formula & space group & system & functional & remark & result \\
\hline
cubic ordered Mg$_{0.5}$Cd$_{0.5}$Cu & Fm$\bar{3}$m, #225 & - & DFT-r2SCAN & - & density of states within about 0.2 eV of the Fermi level 0.264 states/eV per atom; mean Fermi velocity 12.77 10⁵ m/s; Drude plasma energy (mean over directions) 8.757 eV; resistivity times mean free path, ρλ (mean over directions) 8.462 10⁻¹⁶ Ω m² \\
tetragonal ZrRh$_2$Li & P4/mmm, #123 & +3.6% shear deformation between [110] and [001] & DFT-HSE06 & - & density of states within about 0.2 eV of the Fermi level 0.350 states/eV per atom; mean Fermi velocity 6.524 10⁵ m/s; energy relative to the unstrained cell 3.836 meV/atom; shear stress 2.351 GPa \\
rhombohedral NaMoCl$_6$ & R$\bar{3}$, #148 & +1% [0001] uniaxial strain & DFT (LDA) & - & density of states within about 0.2 eV of the Fermi level 0.724 states/eV per atom; spin polarisation near the Fermi level 92.87 %; largest spin moment on one atom 0.809 μB; energy relative to the unstrained cell 0.300 meV/atom; uniaxial stress, positive in tension 0.358 GPa \\
TaNi2In & Fm-3m & - & MN12-SX & - & density of states within about 0.2 eV of the Fermi level 0.324 states/eV per atom; mean Fermi velocity 6.480 10⁵ m/s \\
cubic Rh$_2$CuSn & Fm$\bar{3}$m, #225 & lattice parameters set to Rh$_2$CuGe values & DFT (LDA) & - & density of states within about 0.2 eV of the Fermi level 0.335 states/eV per atom; mean Fermi velocity 5.838 10⁵ m/s \\
orthorhombic ordered Hf$_{0.25}$Zr$_{0.25}$Ti$_{0.5}$N & Cmmm, #65 & - & WC & - & density of states within about 0.2 eV of the Fermi level 0.427 states/eV per atom \\
cubic TiAuZn$_2$ & F$\bar{4}$3m, #216 & lattice parameters set to TiPdZn$_2$ values & SCAN+rVV10 & - & density of states within about 0.2 eV of the Fermi level 0.413 states/eV per atom; mean Fermi velocity 4.623 10⁵ m/s \\
Mg3Sc3Rh2 & P-62m & - & DFT-PBEsol & - & density of states within about 0.2 eV of the Fermi level 0.681 states/eV per atom; shear modulus (Hill average) 29.87 GPa; Young's modulus (Hill average) 80.00 GPa; elastic constant C11 123.0 GPa; elastic constant C12 71.50 GPa; elastic constant C13 57.32 GPa \\
A15 triniobium germanide & - & uniaxial [110] strain of +1.5%, laterally clamped & DFT-HSE06 & - & density of states within about 0.2 eV of the Fermi level 0.873 states/eV per atom; energy relative to the unstrained cell -1.128 meV/atom; uniaxial stress, positive in tension 3.834 GPa \\
rhombohedral Mg$_3$Cu$_3$Ge & R$\bar{3}$m, #166 & - & AM05 & - & density of states within about 0.2 eV of the Fermi level 0.327 states/eV per atom \\
cubic ErPdCu$_4$ & F$\bar{4}$3m, #216 & - & LDA+U & doubtful: the run may have ended in a false, metastable or unconverged electronic or spin state & density of states within about 0.2 eV of the Fermi level 1.524 states/eV per atom; spin polarisation near the Fermi level -77.94 %; largest spin moment on one atom 0.506 μB \\
cubic W$_3$Ru & Pm$\bar{3}$n, #223 & - & DFT-PBEsol & - & density of states within about 0.2 eV of the Fermi level 1.036 states/eV per atom \\